Computed values

According to HSE06 + spin-orbit coupling, holes in SrAg2GeSeS3 (P1) has an absolute Seebeck coefficient S(T = 600 K) at doping level N = 1e+18 cm⁻³ of 478 μV/K, an absolute Seebeck coefficient S(T = 600 K) at doping level N = 1e+19 cm⁻³ of 283 μV/K and an absolute Seebeck coefficient S(T = 600 K) at doping level N = 1e+20 cm⁻³ of 115 μV/K.